{"compound": "diamond cubic Si", "system": "Tc interstitial defect (Tc_i), charge 0, spin 1/2, about D2d symmetry, nucleus: Si with 4 Si at 2.33 to 2.39 Å and 1 Tc at 2.45 Å, 2.45 Å from the atom with the most spin, mean of 4 alike", "method": "HSE06", "remark": "sensitive to the k-mesh; the isotropic part lacks core polarization", "²⁹Si Fermi contact term [MHz]": -6.65, "A_dip(²⁹Si) (A∥ = A_iso + 2A_dip) [MHz]": -9.14}